Calculated properties

When Sc3Ni2Cu [P4/mmm] is calculated with r2SCAN, the V/N is 16.0 Å³ per atom.

When Y3Co2Pd [P4/mmm] is calculated with r2SCAN, the V/N is 20.1 Å³ per atom.

We ran r2SCAN on TiRh2Cu [Pmmn] and found that its V/N is 13.6 Å³ per atom.

We ran r2SCAN on RhZn3 [Pmmn] and found that its V/N is 13.5 Å³ per atom.

When Ca4SiP [P4/mmm] is calculated with r2SCAN, the V/N is 28.4 Å³ per atom.

When CdInBr3 [Pnma] is calculated with r2SCAN+rVV10, the V/N is 29.4 Å³ per atom.

When Rb2CePd3F12 [R-3m] is calculated with r2SCAN, the V/N is 17.6 Å³ per atom.

When Y2Sc4Ga3N3 [C2/c] is calculated with r2SCAN, the V/N is 16.4 Å³ per atom.

We ran r2SCAN on LiSrAuS2 [P2/c] and found that its V/N is 22.8 Å³ per atom.

When RbCl2F7 [P-1] is calculated with r2SCAN, the V/N is 16.7 Å³ per atom.

When TiIr2Be [Fm-3m] is calculated with r2SCAN, the V/N is 13.0 Å³ per atom.

When Ta5Cu [Cmmm] is calculated with r2SCAN, the V/N is 17.0 Å³ per atom.